First-principles data

tetragonal NiAu3 (I4/mmm) / vdW-DF-C09 (remark: doubtful) / avg. Fermi velocity v_F 5.398 10⁵ m/s
γ′-trinickel aluminide, [001] axis strained by +2%, remaining dimensions unchanged / PET-OMat-S (machine-learned potential) (remark: without LO-TO splitting) / highest-frequency Γ mode without LO–TO splitting 321 cm-1
monoclinic Pd2PtTeS5 (Cm) / r2SCAN+D3(BJ) / V/N 19.1 Å^3/atom
Mg2SnGeAs4 (I-4) / r2SCAN / mass density 4.284 g cm⁻³ / mean nearest-neighbour (NN) spacing 2.507 angstrom / cell parameter a 6.022 angstrom / lattice constant c 11.54 angstrom / average bond length from As to its 4 closest atoms 2.574 angstrom